Within MACE-MPA-0 (machine-learned potential), Cd5SSe3Te (space group Cm) (remark: doubtful: the cell and its end members may not have kept one structure) is found to have an energy of mixing from Cd5SSe4 and Cd5STe4 in the I4/m structure of 9.607 meV/atom.